Computed values

non-SCC DFTB (tight binding) run on rutile-type SiO2(100), 12.6 Å film finished: specific surface energy = 0.88 J/m2 [measured: SiO2 (phase not stated): mean surface energy = 0.307 J/m² (silica)]
SevenNet-0 (machine-learned potential) run on cubic ReSTe(001) (No. 216), 10.2 Å film finished: specific surface energy = 0.25 J/m2
LDA run on orthorhombic IrPtSi2(010) (No. 26), 18.1 Å film (remark: doubtful: it includes the strain energy of another functional's geometry) finished: specific surface energy = 2.70 J/m2
PBE run on rhombohedral ScInN2(11-20) (No. 166), 8.2 Å film finished: specific surface energy = 1.97 J/m2